Simulation summary

DFT (r2SCAN) predicts that TaAu2 (space group I4/mmm) has a net spin moment of 0.00 Bohr magnetons per atom. r2SCAN+rVV10 gives Ga3SbSe2Br2 (space group Imm2) a net spin moment of 0.00 Bohr magnetons per atom. DFT (r2SCAN) predicts that MgIn2 (space group I41/amd) has a net spin moment of 0.00 Bohr magnetons per atom. r2SCAN+rVV10 predicts that Cu2ZrCl6 (space group Cm) has a net spin moment of 0.00 Bohr magnetons per atom. hybrid DFT (HSE06) gives HgZn2S3 (space group Cmc21) a net spin moment of 0.00 Bohr magnetons per atom. DFT (r2SCAN) predicts that barium hexafluorogermanate (BaGeF6) (space group R-3m) has a net spin moment of 0.00 Bohr magnetons per atom. r2SCAN+rVV10 predicts that KLa3O2N2 (space group Cm) has a net spin moment of 0.00 Bohr magnetons per atom. r2SCAN+rVV10 predicts that KBaCeTaO6 (space group F-43m) has a net spin moment of 0.00 Bohr magnetons per atom.